DFT results

crystal	space group	case	method	remark	result
gas-phase reaction InMe3(OH2) → InMe3 + H2O	-	-	a collision-limit estimate on ωB97M-V//PBE0-D3(BJ)	not checked against measurements; at the collision or kT/h limit	log10(k∞,max/s⁻¹) at 400 °C 13.1
IrO2* → IrO* + O* on Ir(111)	-	-	harmonic transition-state theory on RPBE//rev-vdW-DF2	-	log10(k1/s⁻¹), forward step, T = 200 °C 5.3; log10(k1/s⁻¹), forward step, T = 300 °C 6.6; log10(k1/s⁻¹), forward step, T = 400 °C 7.5; log10 kb (s⁻¹ per site, unit coverages) at 300 °C 4.0
SiO2 on Si(001) (model 2)	-	Si atom (bonded to 2 O at 1.59 to 1.61 Å, 1 F at 1.61 Å and 1 Si at 2.38 Å; bonded to the added F; 0.6 Å into the Si from the interface) at a regular Si-Si bond with added 2 F (charge 0; 1.1 Å into the Si from the interface) in a stack	r²SCAN ΔSCF on HSE06 geometries	atoms' shifts narrowly missed their lab check; one small model of the interface; the frozen core made Si's shifts 12% too large in test molecules	Si 2p core-level shift (CLS) referenced to the same atom in the defect-free cell 1.02 eV
Si(111) with one H on each top Si atom	-	etch step (*Si)3SiF + HF(g) → (*Si)2SiF2 + *SiH (HF breaking the Si-Si back bond), 1.15 nm² surface cell	RPBE//r²SCAN+rVV10	not checked against measurements	energy of adsorption before the reaction step (negative if bound) -0.09 eV; energy of reaction, separated reactants to product -0.04 eV
P21/c-phase ZrO2 with 12.5% of the cation sites taken by Y and 6.25% of the anion sites taken by F	-	fully relaxed, single Zr28Y4O60F4 SQS	HSE06 on r²SCAN+rVV10 geometries	not checked against measurements	calculated E_gap (counting any defect levels) 5.37 eV
single Sr atom on free-standing monolayer 1H-MoS2 with a V_MoS3 vacancy complex (one Mo and three neighbouring S, cut from the upper face)	-	at the site where it settles coming from above, 77 atoms per repeat unit of the sheet	HSE06+rVV10 on r²SCAN+rVV10 geometries	-	highest occupied eigenvalue aligned to the electrostatic vacuum potential on the atom's side -4.89 eV; LUMO level, with the atom-side vacuum level as zero -4.08 eV
Al(CH3CH(CH2)CH3)Br2* → AlBr2* + CH3CH(CH2)CH3* over the Al/Sc-terminated Al3Sc (111) surface	-	-	rev-vdW-DF2	-	dTS(Al-C), breaking bond 2.79 Å; absolute value of the transition-state imaginary frequency, frozen slab 121 1/cm; net Bader charge of the adsorbate at the transition state -1.30 e; ZPE correction to Ea,fwd -0.01 eV
Pb3Lu5	P63/mcm, #193	structure optimized with r2SCAN	r²SCAN + Boltzmann transport with a constant mean free path	not checked against measurements	orbital MR (B ⊥ I, Bλ = 100 T nm, three-axis average) 2.8 %; orbital MR (B ⊥ I, Bλ = 1000 T nm, three-axis average) 64 %; longitudinal orbital MR (three-axis average, field × mean free path = 100 T nm) 1.2 %; longitudinal orbital MR (three-axis average, field × mean free path = 1000 T nm) 22 %